Calculated properties

r2SCAN+D3(BJ) predicts that an antimony atom occupying a silicon lattice site (6-fold site) in Ge1 N8 Si3 Sn2 (C2/m) (1/6 substitution) has a substitution energy of 4.52 eV.
AM05 predicts that a platinum atom occupying a gold lattice site in intermetallic NbAu2 (P6/mmm) (5.56% Pt-doped) has a density of states within about 0.4 eV of the Fermi level of 0.341 states/eV per atom.
r2SCAN predicts that the intermetallic FeCo5 (10-10) surface (P-62m) (slab thickness = 14.8 Å) has a density of states within about 0.2 eV of the Fermi level of 0.931 states/eV per atom, a spin polarisation near the Fermi level of -72.07 % and a largest spin moment on one atom of 2.747 μB.
HSE06 predicts that lead tin sulfide (Pb3SnS4) (Pmn21) has a calculated widest gap near the Fermi level of 1.198 eV and a calculated gap between filled and empty levels of 1.198 eV.
MS-PBEl predicts that the Al3 Ga1 N2 P2 (010) surface (Cm) (slab thickness = 8.6 Å) (remark: doubtful: it includes the strain energy of another functional's geometry) has a surface energy of 0.24 J/m².
r2SCAN predicts that the Br1 F2 Hg1 Rb1 (010) surface (P21/m) (slab thickness = 9.7 Å) has a mean distance to the nearest neighbour of 2.346 Å, a distance between the film's outermost nuclei of 7.416 Å and a shortest distance between two atoms of 2.134 Å.
HSE12s gives In substituting for Ge (next to 4 Cu and 4 V) in ZrVCu2Ge4 (P4mm) (1 in 16) a density of states within about 0.4 eV of the Fermi level of 0.252 states/eV per atom.
PBEsol gives the intermetallic Y3Pt2AgIn3 (10-10) surface (P-62m) (slab thickness = 20.0 Å) (remark: doubtful) a density of states within about 0.2 eV of the Fermi level of 0.587 states/eV per atom.